Computed values

PBEsol ΔSCF on HSE06 geometries run on fully strained Al0.25Ga0.75N on (0001) GaN, Al atom (bonded to 1 H at 1.76 Å and 4 N at 1.93 to 2.00 Å; bonded to the added H; 0.9 Å into the Al0.25Ga0.75N from the interface at the N face (000-1) of GaN) at interstitial H (charge -1; 0.3 Å into the Al0.25Ga0.75N from the interface at the N face (000-1) of GaN) in a stack (remark: atoms' shifts narrowly missed their lab check; one small model of the interface; the alloy is an ordered stand-in; the frozen core made Al's shifts 12% off in test molecules) finished: initial-state part of the Al 2p shift (relative to the mean line inside the Al0.25Ga0.75N without the defect) = -0.53 eV, final-state (screening) part of the Al 2p shift (relative to the mean line inside the Al0.25Ga0.75N without the defect) = -0.10 eV